## PmPd$_{7}$As$_{2}$ [Fm$\bar{3}$m]
a learned potential, quasi-harmonic to first order, on a structure that the potential relaxed and DFT didn't results
thermal expansion along c at 300 K by a learned potential: 14.9 10⁻⁶/K

## Ti$_{7}$Co$_{6}$B$_{8}$ [P6/m]
a learned potential, quasi-harmonic to first order, on a structure that the potential relaxed and DFT didn't results
thermal expansion along c at 300 K by a learned potential: 8.8 10⁻⁶/K

## Sc$_{2}$TiB$_{4}$N [R$\bar{3}$m]
a learned potential, quasi-harmonic to first order, on a structure that the potential relaxed and DFT didn't results
thermal expansion along c at 300 K by a learned potential: 7.6 10⁻⁶/K

## Ta3Ir2Si3 [Cmcm]
a learned potential, quasi-harmonic to first order, on a structure that the potential relaxed and DFT didn't results
thermal expansion along c at 300 K by a learned potential: 7.6 10⁻⁶/K